Calculated properties

At the HSE06 level, tetragonal Cs4TlI4Cl in I4 (+1.6% strain along [100], no Poisson relaxation) (remark: without LO-TO splitting) shows an ω_max(Γ) of 103 cm-1.